Calculated properties

a regular As-As bond with added 2 H near the interface of Al2O3 on As-terminated In0.5Ga0.5As(001), 1.2 Å into the In0.5Ga0.5As from interface 2, the lower As-terminated (001) face of In0.5Ga0.5As against Al2O3
functional: hybrid DFT (HSE06)
remark: one site in one model; a lower state of another sort isn't counted; not checked against measurements
binding energy (positive if bound) relative to 2 separate atoms of interstitial H 9.1 Å into the In0.5Ga0.5As (Fermi level at the VBM of In0.5Ga0.5As): 1.70 eV
binding energy (positive if bound) relative to 2 separate atoms of interstitial H 9.1 Å into the In0.5Ga0.5As (Fermi level at mid-gap of In0.5Ga0.5As): 2.22 eV
binding energy (positive if bound) relative to 2 separate atoms of interstitial H 9.1 Å into the In0.5Ga0.5As (Fermi level at the CBM of In0.5Ga0.5As): 2.74 eV